Simulation summary

beta-silicon carbide, Cr dopant on a Si site (Cr(Si)), total magnetization (μB): 1 for q = +1, 2 for q = 0
functional: DFT-HSE06
remark: such values missed their lab check
Franck–Condon relaxation energy in charge state +1 after a vertical transition from charge state 0: 0.33 eV
electron–phonon coupling strength (Huang–Rhys factor) in charge state +1, from the geometry of charge state 0: 3.8
1D effective phonon energy ħΩ, charge +1, +1/0 CCD: 81 meV
Franck–Condon relaxation energy in charge state 0 after a vertical transition from charge state +1: 0.35 eV
electron–phonon coupling strength (Huang–Rhys factor) in charge state 0, from the geometry of charge state +1: 4.0
1D effective phonon energy ħΩ, charge 0, +1/0 CCD: 81 meV